Calculated properties

overall reaction RuF₅(g) + (5/6) (CH₃)₂NNH₂(g) = Ru(s) + (5/3) HCN(g) + 5 HF(g)
functional: CCSD(T) with measured sublimation enthalpies
reaction enthalpy at 298 K: -4.58 eV

reaction Mo((CH3)3CN)2(N(CH3)2)2(g) + 8 CH3OH(g) → Mo(s) + 2 HN(CH3)2(g) + 8 HCHO(g) + N2(g) + 8 CH4(g)
functional: ωB97M-V with measured sublimation enthalpies
remark: this method missed its lab check
reaction enthalpy at 298 K: 1.50 eV